Q: What does HSE06 give for rhombohedral CdZn3Te4 (space group R3m)?
A: The calculated smallest direct gap is 1.780 eV.